Task: estimate the r2SCAN+rVV10 result for a tetragonal P4mm PbZr0.5Ti0.5O3(001) ferroelectric capacitor with Pd(001) electrodes under short-circuit boundary conditions (16 cation planes thick, ending in (Zr,Ti)O2 below and PbO above, ordered alloy, fcc Pd strained to fit the film, single domain, polarized toward the top interface, at the interface that the polarization points away from) (remark: not checked against measurements).
Answer: number of contacts per unit area between film Ti and electrode Pd atoms 12.6 per nm², shortest contact distance between film Ti and electrode Pd atoms 3.15 Å and interatomic distance averaged over Ti(film)···Pd(electrode) contacts 3.15 Å